DFT results

The 13 O atoms (those within 4 Å of the defect) at an O vacancy holding one H (charge +1; as H on metal; the missing O was bonded to 4 In; nearest metals In at 2.2 Å, In at 2.3 Å, In at 2.5 Å, In at 2.5 Å and Ga at 3.5 Å) in underdense amorphous InGaZnO4 of density 5.53 g/cm³ was studied in DFT-r2SCAN (remark: not checked against measurements; a learned potential made the glass; without the cell's charged background, about 0.2 eV higher per unit of positive charge), where its mean O 1s binding energy shift in the initial-state approximation, relative to the same atoms without the defect equals 0.19 eV.